{"formula": "Ba2ZnBi2", "sg": "Ibam", "xc": "DFT-r2SCAN", "ΔEf [eV per atom]": -0.94}
{"formula": "SrPdSi3", "sg": "I4mm", "xc": "DFT (LDA)", "remark": "doubtful: it includes the strain energy of another functional's geometry", "ΔEf [eV per atom]": -0.62}
{"formula": "Pt5PdZn4", "sg": "P4/mmm", "xc": "DFT-HSE06", "remark": "doubtful: it includes the strain energy of another functional's geometry", "ΔEf [eV per atom]": -0.60}
{"formula": "InAl4As4Sb", "sg": "R3m", "xc": "SG4", "remark": "doubtful: it includes the strain energy of another functional's geometry", "ΔEf [eV per atom]": -0.22}
{"formula": "Hf4SSeTe6", "sg": "Pm", "xc": "rVV10", "ΔEf [eV per atom]": -0.78}
{"formula": "NbIr3AlSi", "sg": "I4/mmm", "xc": "GAM", "ΔEf [eV per atom]": -0.87}
{"formula": "Ti3CrCuTe8", "sg": "R3m", "xc": "vdW-DF-C09", "remark": "doubtful: it includes the strain energy of another functional's geometry", "ΔEf [eV per atom]": -0.45}
{"formula": "SrCaIn2Al2TeSe7", "sg": "P1", "xc": "DFT-PBEsol", "ΔEf [eV per atom]": -1.04}